Computed values

ScSbS$_3$ (P2$_1$/m), (0 0 1) surface plane by r²SCAN+D4 → valence band maximum below the vacuum level 5.77 eV
NiGeB$_2$O$_6$ (R-3), (10-14) surface plane by r²SCAN+U → valence band maximum below the vacuum level 7.39 eV
copper(II) hexafluorotitanate (P-1), (0 1 0) surface plane by r²SCAN+rVV10 → valence band maximum below the vacuum level 8.09 eV
ilmenite-type zinc metatitanate (R-3), (0001) surface plane by r²SCAN+rVV10 → valence band maximum below the vacuum level 6.61 eV
GdAg3Se3 (R-3), (0001) slab by r2SCAN → valence band maximum below the vacuum level 5.68 eV
chalcopyrite cadmium silicon phosphide, (1 1 0) surface plane by r2SCAN → valence band maximum below the vacuum level 5.72 eV
TlCsO (C2/m), (1 0 0) surface plane by r2SCAN → valence band maximum below the vacuum level 3.37 eV
KSrVO4 (P212121), (101) surface by r2SCAN → valence band maximum below the vacuum level 5.34 eV
Li6Nb2O7 (P-1), (001) surface by r2SCAN → valence band maximum below the vacuum level 1.64 eV
ErBiO3 (Ibca), (111) surface by r²SCAN+rVV10 (remark: 4f levels left out) → valence band maximum below the vacuum level 4.88 eV
InSbO$_3$ (Pna2$_1$), (1 0 0) surface plane by r2SCAN → valence band maximum below the vacuum level 6.22 eV
strontium trisulfide (P-42$_1$m), (1 0 1) surface plane by r2SCAN → valence band maximum below the vacuum level 4.80 eV